First-principles data

At the r²SCAN level, Pb3SnTi2O9 [P4mm] (remark: doubtful: two programs disagree under PBEsol) shows a calculated minimum direct band gap of 3.079 eV. According to SevenNet-0 (machine-learned potential), CaSc2SnO6 [R3] (remark: without LO-TO splitting) has a highest Γ-point phonon frequency of 619 cm-1. According to SevenNet-0 (machine-learned potential), Ta4FeCo [I422] (+3% shear strain between [110] and [001]) has a lowest optical phonon frequency at Γ (imaginary shown as negative) of 80.92 cm-1. At the HSE06 level, TaAlC2 [P4/mmm] shows an electronic DOS in a window of about ±0.2 eV centered on the Fermi energy of 0.134 states/eV per atom, a Hill shear modulus of 195.6 GPa, a Young's modulus (Voigt–Reuss–Hill average) of 476.6 GPa, an elastic constant C11 of 557.0 GPa, an elastic constant C12 of 149.6 GPa and an elastic constant C13 of 152.1 GPa.